Formula & Space group & Theory & Mean Bader charge (Y) [e] & Mean Bader charge (Fe) [e] & Mean Bader charge (Ge) [e] \\
\hline
Y$_{6}$FeGe$_{2}$ & #189 & r²SCAN & 1.30 & -3.02 & -2.38 \\